DFT results

According to HSE06 on r2SCAN+rVV10 geometries, a free-standing (011) slab of monoclinic (P21/c) ZrO2 with 8 cation layers (each face with 1 extra O in peroxide form per 38 Å² surface cell) (remark: not checked against measurements; the k-mesh can miss a band edge) has a bulk-referenced electron affinity (average of the two surfaces) of 2.75 eV.
At the HSE06 on r2SCAN+rVV10 geometries level, a free-standing (110) slab of tetragonal (P42/nmc) HfO2 with 2 cation layers (orientation given for a 3.6 × 3.6 × 5.2 Å bulk cell, each surface carrying 2 adsorbed H2O per 26 Å²) (remark: not checked against measurements; sensitive to the arrangement of H; the k-mesh can miss a band edge) shows a bulk-referenced electron affinity (average of the two surfaces) of 0.24 eV.